Simulation summary

r²SCAN gives an O vacancy with added NH near the interface of SiO2 on Si(001) (model 2) (distance from interface 1 into the amorphous SiO2: 5.2 Å) (remark: one site in one model; shallow levels aren't counted) a stable charge state throughout the Si band gap of 0.00 e.